formula  symmetry  method  remark  result
BaPd2In5  No. 71  DFT-PBEsol  -  cell volume per atom 24 A^3/atom
Mg6Te5Se  No. 12  hybrid DFT (HSE06)  doubtful  hole effective mass (harmonic mean over directions) 0.529 m₀